Q: What does HSEsol give for Ag2MgSiSe4 in I-42m, tetragonal?
A: The volume per atom is 24 Å³ per atom.

Task: estimate the DFT (r2SCAN) result for CuRu2Br6 in Cm.
Answer: volume per atom 24 Å³ per atom

Q: What does DFT (r2SCAN) give for CuCr2As2S4 in P3m1?
A: The volume per atom is 18 Å³ per atom.

Q: What does DFT (r2SCAN) give for LiRuTeO6 in P-31c, trigonal?
A: The volume per atom is 12 Å³ per atom.

Q: What does r2SCAN+U give for LiMoO2 in Fd-3m?
A: The volume per atom is 10 Å³ per atom.

Q: What does DFT (r2SCAN) give for CaDyScO4 in Pnma?
A: The volume per atom is 12 Å³ per atom.

Task: estimate the r2SCAN+rVV10 result for CaMgSnS4 in P2/m, monoclinic.
Answer: volume per atom 22 Å³ per atom

Q: What does DFT (r2SCAN) give for NbMo3B4 in Cm, monoclinic?
A: The volume per atom is 11 Å³ per atom.

Q: What does r2SCAN+rVV10 give for CsLiO in P21/c, monoclinic?
A: The volume per atom is 19 Å³ per atom.

Task: estimate the DFT (r2SCAN) result for TaCo in Cmcm.
Answer: volume per atom 14 Å³ per atom

Q: What does hybrid DFT (HSE06) give for CuB3O5 in P212121, orthorhombic?
A: The volume per atom is 11 Å³ per atom.

Q: What does hybrid DFT (HSE06) give for Co8(TeO4)(SO4)7 in Cmm2, orthorhombic?
A: The volume per atom is 12 Å³ per atom.